r2SCAN run on HfZrO4 (P-4m2) finished: formation energy = -3.83 eV per atom
PBEsol run on ScAlO3 perovskite (Pnma) finished: formation energy = -3.38 eV per atom
PBEsol run on HfTaCSn (P3m1) finished: formation energy = 0.55 eV per atom
PBE run on Sc3InGaN5 (R3m) (remark: doubtful: it includes the strain energy of another functional's geometry) finished: formation energy = -1.07 eV per atom